We ran DD-RSH-CAM on As_i in alpha-GeTe and found that its minimum As–Te interatomic distance in charge state 0 is 2.50 Å and its minimum As–Te interatomic distance in charge state -1 is 2.50 Å.
We ran DFT-HSE06 on interstitial As in rhombohedral Bi2Te3 (space group R-3m) and found that its minimum As–Te interatomic distance in charge state +3 is 2.88 Å and its minimum As–Te interatomic distance in charge state -1 is 2.52 Å.
We ran DD-RSH-CAM on As_Mo in 2H-MoTe2 and found that its minimum As–Te interatomic distance in charge state +1 is 2.69 Å, its Δr(As) from the lattice site, q = +1 is 1.01 Å, its minimum As–Te interatomic distance in charge state 0 is 2.68 Å, its Δr(As) from the lattice site, q = 0 is 0.98 Å, its minimum As–Te interatomic distance in charge state -1 is 2.68 Å and its Δr(As) from the lattice site, q = -1 is 0.95 Å.
We ran DFT-HSE06 on As_Te in trigonal Te and found that its minimum As–Te interatomic distance in charge state -1 is 2.63 Å and its Δr(As) from the lattice site, q = -1 is 0.05 Å.